Calculated properties

diberyllium boride in Fm$\bar{3}$m, no. 225, on the lattice of Be2C | PBE+D3 | DOS within ~0.2 eV of E$_{F}$: 0.216 states/eV per atom | mean Fermi speed: 10.37 10⁵ m/s
hexagonal molybdenum phosphide, +1.6% uniaxial strain along [0001] | LDA (VWN) | DOS within ~0.2 eV of E$_{F}$: 0.376 states/eV per atom | mean Fermi speed: 6.401 10⁵ m/s | isotropically averaged Drude plasma energy: 5.577 eV | Drude ħω_p (ab-plane component): 5.232 eV | ħω_p,c: 6.208 eV | mean ρ$_{0}$ × λ over crystal directions: 11.07 10⁻¹⁶ Ω m²
LaCu$_{2}$ in P6/mmm, no. 191 | DFT-LDA | DOS within ~0.2 eV of E$_{F}$: 0.593 states/eV per atom | mean Fermi speed: 5.501 10⁵ m/s | isotropically averaged Drude plasma energy: 5.372 eV | Drude ħω_p (ab-plane component): 5.793 eV | ħω_p,c: 4.412 eV | mean ρ$_{0}$ × λ over crystal directions: 10.60 10⁻¹⁶ Ω m²
NbWAlC in P63mc | GGA-PBEsol | DOS within ~0.2 eV of E$_{F}$: 0.398 states/eV per atom | shear modulus (VRH average): 131.6 GPa | E$_{Hill}$: 325.4 GPa | C11: 360.8 GPa | C12: 89.02 GPa | C13: 153.5 GPa
B2 CuPd | r2SCAN meta-GGA | DOS within ~0.2 eV of E$_{F}$: 0.569 states/eV per atom | mean Fermi speed: 4.347 10⁵ m/s | shear modulus (VRH average): 50.59 GPa | E$_{Hill}$: 138.3 GPa | C11: 196.8 GPa | C12: 161.6 GPa
TaNbB$_{2}$ in P4/mmm, no. 123 | GGA-PBEsol | DOS within ~0.2 eV of E$_{F}$: 0.201 states/eV per atom | mean Fermi speed: 5.605 10⁵ m/s | shear modulus (VRH average): 170.2 GPa | E$_{Hill}$: 418.8 GPa | C11: 472.1 GPa | C12: 215.2 GPa
CuAl2 in P-3m1, on the lattice of NiAl2 | RPBE | DOS within ~0.2 eV of E$_{F}$: 0.259 states/eV per atom
CuAl$_{3}$ in I4/mmm, no. 139 | GGA-PBE | DOS within ~0.2 eV of E$_{F}$: 0.359 states/eV per atom | mean Fermi speed: 11.98 10⁵ m/s
HfTiSi2 in P4/mmm | GGA-PBE | DOS within ~0.2 eV of E$_{F}$: 0.273 states/eV per atom | mean Fermi speed: 3.279 10⁵ m/s
ZrTaCN in P3m1, no. 156 | GGA-PBEsol | DOS within ~0.2 eV of E$_{F}$: 0.213 states/eV per atom | mean Fermi speed: 5.157 10⁵ m/s | shear modulus (VRH average): 169.1 GPa | E$_{Hill}$: 425.5 GPa | C11: 555.4 GPa | C12: 168.2 GPa
LiPt$_{3}$ in Pm$\bar{3}$m, no. 221 | SCAN | DOS within ~0.2 eV of E$_{F}$: 0.486 states/eV per atom | mean Fermi speed: 6.378 10⁵ m/s
B19 TiPt in Pmma, no. 51 | TPSS | DOS within ~0.2 eV of E$_{F}$: 0.993 states/eV per atom | mean Fermi speed: 3.421 10⁵ m/s
cubic rhenium trioxide | r2SCAN meta-GGA (remark: doubtful) | DOS within ~0.2 eV of E$_{F}$: 0.212 states/eV per atom
TaW$_{3}$ in Cmmm, no. 65 | r2SCAN meta-GGA | DOS within ~0.2 eV of E$_{F}$: 0.355 states/eV per atom | mean Fermi speed: 7.521 10⁵ m/s | shear modulus (VRH average): 128.1 GPa | E$_{Hill}$: 334.6 GPa | isotropically averaged Drude plasma energy: 6.562 eV | mean ρ$_{0}$ × λ over crystal directions: 10.47 10⁻¹⁶ Ω m²
Li$_{3}$Ga$_{2}$ in R$\bar{3}$m, no. 166 | GGA-PBEsol | DOS within ~0.2 eV of E$_{F}$: 0.184 states/eV per atom | isotropically averaged Drude plasma energy: 5.658 eV | Drude ħω_p (ab-plane component): 5.863 eV | ħω_p,c: 5.225 eV | mean ρ$_{0}$ × λ over crystal directions: 15.31 10⁻¹⁶ Ω m² | in-plane ρλ product: 14.27 10⁻¹⁶ Ω m²
HfZrW$_{2}$N$_{4}$ in I$\bar{4}$m2, no. 119 | r2SCAN+SOC | DOS within ~0.2 eV of E$_{F}$: 0.507 states/eV per atom